DFT results

Task: estimate the r2SCAN result for Ru at the Σ9 (111)/(-1-15)[1-10] asymmetric tilt grain boundary in fcc Cu (one solute atom per 1.00 nm²) (remark: this method missed its lab check).
Answer: lowest segregation energy, referenced to a substitutional site in bulk Cu (negative values favour segregation) -0.15 eV